First-principles data

We ran r2SCAN ΔSCF on a hydroxyl's O at interstitial H (charge +1) in amorphous InGaZnO4 (remark: a learned potential made the glass; without the cell's charged background, about 0.2 eV higher per unit of positive charge; some sites aren't minima in HSE06; some sites include a lasting rearrangement of the glass) and found that its mean core-level binding-energy shift ΔE$_B$ of O 1s (4 sites bonded to 2 In and 1 Zn, zero at the O average of the defect-free film) is 1.35 eV, its ΔE$_B$(O 1s) relative to the O average in the defect-free film (mean of the 3 sites coordinated to 3 In) is 1.58 eV, its mean core-level binding-energy shift ΔE$_B$ of O 1s (8 sites bonded to 1 In and 1 Ga, zero at the O average of the defect-free film) is 1.21 eV, its mean O 1s core-level binding-energy shift over the 8 sites bonded to 1 In, 1 Ga and 1 Zn (relative to the O mean in the defect-free film) is 1.59 eV, its mean core-level binding-energy shift ΔE$_B$ of O 1s (4 sites bonded to 1 In and 1 Zn, zero at the O average of the defect-free film) is 1.04 eV and its mean core-level binding-energy shift ΔE$_B$ of O 1s (11 sites bonded to 1 In and 2 Zn, zero at the O average of the defect-free film) is 1.35 eV.
We ran r2SCAN+rVV10//rev-vdW-DF2 on the reaction Al(hfac)(CH3)* → Al(hfac)* + CH3* on Al-terminated θ-CuAl2(001) (hfac: hexafluoroacetylacetonate) (remark: the same calculation in rev-vdW-DF2 missed its lab check) and found that its E$_{TS}$ − E$_{IS}$, with the adsorbed reactant as initial state is 1.37 eV.